DFT results

DFT-r2SCAN predicts that BaNa4As2 [R-3m] has a mean lattice thermal conductivity at 300 K of 0.653 W/(m K), a lattice thermal conductivity across the c axis at 300 K of 0.719 W/(m K), a lattice thermal conductivity along the c axis at 300 K of 0.520 W/(m K) and a mean lattice thermal conductivity at 300 K with a single isotope of each element of 0.653 W/(m K).